cubic CsMnF3: calculated and measured properties

Lattice constant a
- calculated, DFT-PBEsol: 4.285 Å
- calculated, DFT-r2SCAN: 4.319 Å
- expt.: 4.331 Å (cubic perovskite, metastable high-pressure phase)